Computed values

SiP2 in #62 | r2SCAN+rVV10 | formation energy: -0.06 eV/atom